DFT results

formula, functional, remark, result
Pm-3m LaPd3(110) on F-43m BAs(110), r2SCAN+rVV10, this method failed a lab check: work of separation, work of separation 2.22 J/m^2
Os(0001) on N-ended MoN(11−20) (δ-MoN structure), r2SCAN+rVV10, -, work of separation 3.31 J/m^2; metal–substrate work of adhesion Wa (not exceeding 2σ_metal) 3.31 J/m^2; θc 95.2 degrees; separation between the metal and substrate slabs 0.864 angstrom
monoclinic Ca₃WO₆ (101̄) covered by cubic BaSnO₃ (110), r2SCAN+rVV10, -, work of separation 2.70 J/m^2; shortest film–substrate distance 2.00 angstrom; interface dipole barrier 0.409 eV
"cubic MgS (100) covered by cubic Fe (110), coincidence cell 2", r2SCAN+rVV10, this method failed a lab check: work of separation, work of separation 1.29 J/m^2
hexagonal WS₂ (0001) covered by cubic Cu₃VSe₄ (110), r2SCAN+rVV10, -, work of separation 0.401 J/m^2; shortest film–substrate distance 2.20 angstrom; interface dipole barrier 0.388 eV
cubic Sc₃InN (111) covered by rhombohedral PdCoO₂ (011̄2), r2SCAN+rVV10, -, work of separation 4.01 J/m^2; shortest film–substrate distance 2.02 angstrom; contact potential difference Φ(PdCoO₂) − Φ(Sc₃InN) 0.955 eV
P63mc BeO(10-10) on Pna21 BeSiN2(010), r2SCAN+rVV10, -, work of separation 1.08 J/m^2; shortest film–substrate distance 1.74 angstrom; interface dipole barrier -0.673 eV
hexagonal Ru₇B₃ (0001) covered by hexagonal Re (0001), r2SCAN+rVV10, -, work of separation 5.56 J/m^2; shortest film–substrate distance 2.49 angstrom; contact potential difference Φ(Re) − Φ(Ru₇B₃) 0.221 eV
P4/nmm WO3(001) on Fm-3m Cs2TeBr6(100), r2SCAN+rVV10, -, work of separation 0.163 J/m^2; shortest film–substrate distance 3.13 angstrom; interface dipole barrier 0.853 eV
"Pm-3m KMgF3(100) on I4/mmm Sr2TiO4(001), fit 2", r2SCAN+rVV10, -, work of separation 0.687 J/m^2; shortest film–substrate distance 2.06 angstrom; interface dipole barrier 0.914 eV
orthorhombic ZrO₂ (110) covered by rhombohedral Al₂O₃ (011̄2), r2SCAN+rVV10, -, work of separation 1.98 J/m^2; shortest film–substrate distance 1.81 angstrom; interface dipole barrier 0.845 eV
Fm-3m BaSe(100) on P4mm BaTiO3(100), r2SCAN+rVV10, -, work of separation 0.665 J/m^2; shortest film–substrate distance 2.69 angstrom; interface dipole barrier -0.566 eV
F-43m ZnTe(110) on F-43m NbRuSb(110), r2SCAN+rVV10, -, work of separation 1.85 J/m^2; shortest film–substrate distance 2.64 angstrom; interface dipole barrier -0.114 eV
cubic GaN (110) covered by cubic RbI (110), r2SCAN+rVV10, -, work of separation 0.376 J/m^2; shortest film–substrate distance 2.77 angstrom; interface dipole barrier -1.32 eV
"tetragonal V₈N (100) covered by cubic Cs (110), coincidence cell 2", r2SCAN+rVV10, -, work of separation 1.06 J/m^2; shortest film–substrate distance 3.52 angstrom; contact potential difference Φ(Cs) − Φ(V₈N) -2.64 eV
P6/mmm YSi2(10-10) on P4/nmm BiOF(001), r2SCAN+rVV10, this method failed a lab check: work of separation, work of separation 0.559 J/m^2
tetragonal La₂O₂Te (103) covered by cubic ZnTe (110), r2SCAN+rVV10, -, work of separation 0.475 J/m^2; shortest film–substrate distance 2.00 angstrom; interface dipole barrier 1.09 eV
"hexagonal CdSe (112̄0) covered by orthorhombic PbCl₂ (001), coincidence cell 3", r2SCAN+rVV10, -, work of separation 0.274 J/m^2; shortest film–substrate distance 2.71 angstrom; interface dipole barrier -0.0346 eV
Fm-3m ZrN(100) on Fm-3m TaC(100), r2SCAN+rVV10, -, work of separation 3.65 J/m^2; shortest film–substrate distance 2.24 angstrom; contact potential difference Φ(ZrN) − Φ(TaC) -1.54 eV
monoclinic HgCdO₂ (111̄) covered by rhombohedral Ni₃S₂ (011̄2), r2SCAN+rVV10, this method failed a lab check: work of separation, work of separation 0.863 J/m^2
"tetragonal NbPd₃ (001) covered by cubic Ir (100), coincidence cell 2", r2SCAN+rVV10, -, work of separation 7.36 J/m^2; shortest film–substrate distance 2.72 angstrom; contact potential difference Φ(Ir) − Φ(NbPd₃) 0.904 eV
Mo (110)/S-terminated Ti₂SC (0001) interface, r2SCAN+rVV10, -, work of separation 3.18 J/m^2; metal–substrate work of adhesion Wa (not exceeding 2σ_metal) 3.18 J/m^2; θc 93.2 degrees; separation between the metal and substrate slabs 1.91 angstrom
hexagonal Nb₄AlC₃ (0001) covered by hexagonal TaS₂ (0001), r2SCAN+rVV10, -, work of separation 2.89 J/m^2; shortest film–substrate distance 2.46 angstrom; contact potential difference Φ(TaS₂) − Φ(Nb₄AlC₃) 1.48 eV
"orthorhombic NdBO₃ (100) covered by orthorhombic SrCO₃ (100), coincidence cell 2", r2SCAN+rVV10, -, work of separation 1.93 J/m^2; shortest film–substrate distance 2.49 angstrom; interface dipole barrier -0.117 eV
rhombohedral Ba₃P₂O₈ (0001) covered by cubic KMgF₃ (100), r2SCAN+rVV10, -, work of separation 0.492 J/m^2; shortest film–substrate distance 2.04 angstrom; interface dipole barrier 2.02 eV
tetragonal Cr₅B₃ (001) covered by cubic LaCd (100), r2SCAN+rVV10, -, work of separation 3.78 J/m^2; shortest film–substrate distance 2.87 angstrom; contact potential difference Φ(LaCd) − Φ(Cr₅B₃) -2.45 eV
"hexagonal AlN (112̄0) covered by cubic V (110), coincidence cell 2", r2SCAN+rVV10, this method failed a lab check: work of separation, work of separation 3.00 J/m^2
R-3m LiCoO2(0001) on C2/m NiPS3(001), r2SCAN+rVV10, -, work of separation 0.520 J/m^2; shortest film–substrate distance 2.56 angstrom; interface dipole barrier -2.11 eV
cubic BN (110) covered by tetragonal MgF₂ (100), r2SCAN+rVV10, -, work of separation 0.711 J/m^2; shortest film–substrate distance 1.51 angstrom; interface dipole barrier -2.09 eV
P4/n SrBr2(110) on I-42d CuInSe2(101), r2SCAN+rVV10, -, work of separation 0.436 J/m^2; shortest film–substrate distance 2.68 angstrom; interface dipole barrier -0.0580 eV
cubic ZnS (110) covered by cubic HfN (100), r2SCAN+rVV10, this method failed a lab check: work of separation, work of separation 1.18 J/m^2
orthorhombic Y₃Ge₅ (001) covered by hexagonal TaS₂ (0001), r2SCAN+rVV10, -, work of separation 0.847 J/m^2; shortest film–substrate distance 2.31 angstrom; contact potential difference Φ(TaS₂) − Φ(Y₃Ge₅) 1.75 eV